DFT results

* Hf₄Ti₂SiGeO₁₆ [No. 115]: rSCAN (remark: doubtful: it includes the strain energy of another functional's geometry) formation energy -3.3 eV/atom
* In2GaAlO6 [P-6m2]: r²SCAN formation energy -2.3 eV/atom
* HfZr3N4 [Pm-3m]: SevenNet-0 (machine-learned potential) formation energy -1.7 eV/atom
* V2NiSi6 [Immm]: optB88-vdW formation energy -0.1 eV/atom
* Na₆Cr₆NiO₁₄ [No. 148]: PBE+U formation energy -2.1 eV/atom
* Na₂Ta₂O₃S₃ [No. 146]: LDA (remark: doubtful: it includes the strain energy of another functional's geometry) formation energy -1.8 eV/atom
* HfNbAlC [No. 187]: r²SCAN formation energy -0.7 eV/atom
* InGa₂AlSe₆ [No. 146]: PBEsol+D3(BJ) (remark: doubtful: it includes the strain energy of another functional's geometry) formation energy -0.5 eV/atom
* ZnMg3O4 [P4mm]: LDA formation energy -2.0 eV/atom
* In₂Ga₃AlP₆ [No. 156]: r²SCAN formation energy -0.5 eV/atom
* Li₄AgFeO₄ [No. 41]: PBE+U formation energy -1.7 eV/atom
* FePtPd [No. 156]: PET-OMat-S (machine-learned potential) (remark: not the ground state) formation energy -0.1 eV/atom